We ran rev-vdW-DF2//r²SCAN+rVV10 on the reaction Sr* + 2 F* + SiI4(g) → Sr vacancy + SrFI(g) + SiFI3(g) at a top Sr atom (originally bonded to 7 F) on SrF2(111) (1.29 nm² cell) (remark: r2SCAN+rVV10 missed its lab check on which materials etch) and found that its ΔE_overall per atom removed is 5.40 eV. When the etch reaction CuCl2(s) + CF3COOH(g) → CuCl(CF3COO)(g) + HCl(g) of solid CuCl2 (C2/m) is calculated with HSE06-D3(BJ)//r²SCAN+rVV10 (remark: only r2SCAN+rVV10 has a lab check's verdict), the ΔE_overall per atom removed is 2.24 eV. When the reaction Y* + 3 F* + HBr(g) → Y vacancy + YF2Br(g) + HF(g) at a top Y atom (originally bonded to 8 F) on YF3(010) (1.66 nm² cell) is calculated with rev-vdW-DF2//r²SCAN+rVV10 (remark: r2SCAN+rVV10 missed its lab check on which materials etch), the ΔE_overall per atom removed is 5.63 eV. When the etch reaction 1/2 Y2O3(s) + 3 HCl(g) + THF(g) → YCl3(THF)(g) + 1.5 H2O(g) of solid Y2O3 (Ia-3) is calculated with RPBE//r²SCAN+rVV10 (remark: only r2SCAN+rVV10 has a lab check's verdict), the ΔE_overall per atom removed is -0.94 eV. When the etch reaction LiF(s) + 2 THF(g) → LiF(THF)2(g) of bulk LiF (Fm-3m) is calculated with r²SCAN+rVV10, the ΔE_overall per atom removed is 1.35 eV. We ran ωB97M-V//r²SCAN+rVV10 on the reaction Al* + 3 F* + 3 iPrOH(g) → Al vacancy + Al(OiPr)3(g) + 3 HF(g) at a top Al atom (originally bonded to 3 F and 3 O) on fluorinated α-Al2O3(0001), θ(F) = 10.2 nm⁻² (in a rebuilt form of the surface, 1.37 nm² cell) (remark: r2SCAN+rVV10 missed its lab check on which materials etch; the surface has many rebuilt forms, and lower ones may exist) and found that its ΔE_overall per atom removed is 6.07 eV. We ran ωB97M-V//r²SCAN+rVV10 on the reaction Hf* + 4 F* + 2 Ga(NMe2)3(g) → Hf vacancy + HfF2(NMe2)2(g) + 2 GaF(NMe2)2(g) at a top Hf atom (originally bonded to 6 F) on HfOF2 (amorphous) (1.39 nm² cell) (remark: r2SCAN+rVV10 missed its lab check on which materials etch; one site of one small amorphous model) and found that its ΔE_overall per atom removed is 3.91 eV. We ran rev-vdW-DF2//r²SCAN+rVV10 on the reaction La* + 3 Cl* + H2O(g) → La vacancy + LaCl2(OH)(g) + HCl(g) at a top La atom (originally bonded to 8 Cl) on LaCl3(10-10) (1.96 nm² cell) (remark: r2SCAN+rVV10 missed its lab check on which materials etch) and found that its ΔE_overall per atom removed is 4.97 eV. When the reaction Zr* + 4 F* + TMEDA(g) → Zr vacancy + ZrF4(TMEDA)(g) (TMEDA = tetramethylethylenediamine) at a top Zr atom (originally bonded to 6 F; already out on the surface, 6.4 Å from its lattice site) on surface-fluorinated monoclinic ZrO2(-111) (F coverage: 18.0 atoms/nm²) (in a rebuilt form of the surface, 1.33 nm² cell) is calculated with HSE06-D3(BJ)//r²SCAN+rVV10 (remark: not checked against measurements; the surface has many rebuilt forms, and lower ones may exist; the surface is metastable, as it has a lower form), the ΔE_overall per atom removed is 0.63 eV. We ran r²SCAN+rVV10 on the reaction Cr* + 3 F* + 2 SiCl4(g) → Cr vacancy + CrFCl2(g) + 2 SiFCl3(g) at a top Cr atom (originally bonded to 5 F) on CrF3(01-12) at its fivefold site (1.27 nm² cell) (remark: this method missed its lab check on which materials etch; includes a rearrangement of the surface) and found that its ΔE_overall per atom removed is 4.93 eV. We ran HSE06-D3(BJ)//r²SCAN+rVV10 on the reaction Sc* + 3 CH3OH(g) → Sc vacancy holding 3 H + Sc(OCH3)3(g) at a top Sc atom (originally bonded to 5 O) on bare bixbyite Sc2O3(111) surface (1.67 nm² cell) (remark: r2SCAN+rVV10 missed its lab check on which materials etch) and found that its ΔE_overall per atom removed is 1.57 eV. We ran HSE06-D3(BJ)//r²SCAN+rVV10 on the etch reaction ZrF4(s) + 3 HNMe2(g) → ZrF(NMe2)3(g) + 3 HF(g) of solid ZrF4 (C2/c) (remark: only r2SCAN+rVV10 has a lab check's verdict) and found that its ΔE_overall per atom removed is 5.64 eV. We ran RPBE//r²SCAN+rVV10 on the reaction Ti* + 4 F* + 3 SiH4(g) → Ti vacancy + TiH3F(g) + 3 SiH3F(g) at a top Ti atom (originally bonded to 4 O and 2 F) on fluorinated anatase TiO2(101) carrying 10.3 F/nm² (1.16 nm² cell) (remark: r2SCAN+rVV10 missed its lab check on which materials etch) and found that its ΔE_overall per atom removed is 4.58 eV. When the reaction In* + 3 F* + 3 NH3(g) → In vacancy + In(NH2)3(g) + 3 HF(g) at a top In atom (originally bonded to 3 O and 3 F) on surface-fluorinated bixbyite In2O3(111) (F coverage: 3.4 atoms/nm²) (1.78 nm² cell) is calculated with RPBE//r²SCAN+rVV10 (remark: r2SCAN+rVV10 missed its lab check on which materials etch), the ΔE_overall per atom removed is 5.54 eV. When the reaction Cu* + HCl(g) + 2 PMe3(g) → Cu vacancy holding 1 H + CuCl(PMe3)2(g) at a top Cu atom (originally bonded to 1 O) on pristine Cu2O(111) surface (1.24 nm² cell) is calculated with RPBE//r²SCAN+rVV10 (remark: not checked against measurements; its electronic state is in doubt), the ΔE_overall per atom removed is -1.78 eV. When the reaction Ga* + 3 F* + Hacnac(g) → Ga vacancy + GaF2(acnac)(g) + HF(g) (acnac = 4-iminopent-2-en-2-olate) at a top Ga atom (originally bonded to 5 F) on GaF3(01-12) at its fivefold site (2.01 nm² cell) is calculated with HSE06-D3(BJ)//r²SCAN+rVV10 (remark: r2SCAN+rVV10 missed its lab check on which materials etch), the ΔE_overall per atom removed is 3.08 eV. When the reaction Al* + 3 F* + Zn(C2H5)2(g) → Al vacancy + AlF2(C2H5)(g) + ZnF(C2H5)(g) at a top Al atom (originally bonded to 5 F) on α-AlF3(11-20) (1.39 nm² cell) is calculated with rev-vdW-DF2//r²SCAN+rVV10 (remark: r2SCAN+rVV10 missed its lab check on which materials etch), the ΔE_overall per atom removed is 4.01 eV. We ran ωB97M-V//r²SCAN+rVV10 on the etch reaction MnCl2(s) + H(Me2amd)(g) → MnCl(Me2amd)(g) + HCl(g) (Me2amd = N,N'-dimethylacetamidinate) of solid MnCl2 (R-3m) (remark: only r2SCAN+rVV10 has a lab check's verdict) and found that its ΔE_overall per atom removed is 2.82 eV. We ran HSE06-D3(BJ)//r²SCAN+rVV10 on the etch reaction CdF2(s) + pyridine(g) → CdF2(py)(g) (py = pyridine) of bulk CdF2 (Fm-3m) (remark: only r2SCAN+rVV10 has a lab check's verdict) and found that its ΔE_overall per atom removed is 2.01 eV. When the reaction Sn* + 4 F* + 3 Hdmae(g) → Sn vacancy + SnF(dmae)3(g) + 3 HF(g) (dmae = 2-dimethylaminoethoxide) at a top Sn atom (originally bonded to 5 O and 1 F) on fluorinated rutile SnO2 (110) facet with 9.3 × 10¹⁴ F atoms/cm² (1.29 nm² cell) is calculated with ωB97M-V//r²SCAN+rVV10 (remark: r2SCAN+rVV10 missed its lab check on which materials etch; sensitive to the slab's thickness), the ΔE_overall per atom removed is 5.16 eV. When the etch reaction SnF4(s) + 2 H2O(g) → SnF2(OH)2(g) + 2 HF(g) of solid SnF4 (I4/mmm) is calculated with rev-vdW-DF2//r²SCAN+rVV10 (remark: only r2SCAN+rVV10 has a lab check's verdict), the ΔE_overall per atom removed is 1.88 eV. When the reaction Cu* + Cl* + 2 CO(g) → Cu vacancy + CuCl(CO)2(g) at a top Cu atom (originally bonded to 3 Cl) on CuCl(110) (1.60 nm² cell) is calculated with ωB97M-V//r²SCAN+rVV10 (remark: not checked against measurements; the whole slab distorted, so it may not be the real surface), the ΔE_overall per atom removed is 0.93 eV. When the reaction Sc* + 3 F* + 3 CF3COOH(g) → Sc vacancy + Sc(CF3COO)3(g) + 3 HF(g) at a top Sc atom (originally bonded to 5 F) on ScF3(100) at its fivefold site (1.62 nm² cell) is calculated with HSE06-D3(BJ)//r²SCAN+rVV10 (remark: r2SCAN+rVV10 missed its lab check on which materials etch; includes a rearrangement of the surface; the vacancy's form may be peculiar to r2SCAN+rVV10), the ΔE_overall per atom removed is 5.45 eV. We ran rev-vdW-DF2//r²SCAN+rVV10 on the reaction Ni* + 2 F* + NH3(g) → Ni vacancy + NiF2(NH3)(g) at a top Ni atom (originally bonded to 5 F) on NiF2(110) (1.20 nm² cell) (remark: not checked against measurements) and found that its ΔE_overall per atom removed is 3.03 eV.